Y₂PtSe₅ [No. 55]
functional: r2SCAN+rVV10
E_f: -1.49 eV atom⁻¹

HfMn₂C₂ [No. 2]
functional: DFT (r2SCAN)
E_f: -0.41 eV atom⁻¹

La₃ZrN₄ [No. 166]
functional: DFT (r2SCAN)
E_f: -1.58 eV atom⁻¹

Zn₂S₃ [No. 24]
functional: r2SCAN+rVV10
E_f: -0.53 eV atom⁻¹